DFT-r2SCAN predicts that V₂Au [C2/m] has a d_min(Au–first shell) of 2.726 Å and a longest Au bond length in the first coordination shell of 3.320 Å. DFT-PBEsol predicts that SrSnTe2 [Cm] has a formation enthalpy of -0.99 eV/atom. PET-OMAD-S (machine-learned potential) predicts that LaYSe₃ [Fdd2] has a volume of 31.1 Å3/atom. TASK predicts that LaHCl2 [R3m] (remark: doubtful) has a reciprocal of the direction-averaged inverse hole effective mass of 2.655 mₑ.